First-principles data

Ta_Si defect 4.6 Å beneath the Si/Ti-terminated (131) surface of C54 TiSi₂, axes a < b < c
functional: rev-vdW-DF2
remark: this method missed its lab check on pure metals
formation energy of substitutional Ta on the Si site (referenced to the elemental solids): 1.53 eV

hexagonal MoSi₂(101̄1), Si-terminated, with one Si at 4.5 Å depth replaced by I
functional: rev-vdW-DF2
remark: this method missed its lab check on pure metals
substitutional formation energy E_f (μ_I from gaseous HI minus 1/2 H₂, μ_Si from bulk solid Si): 4.22 eV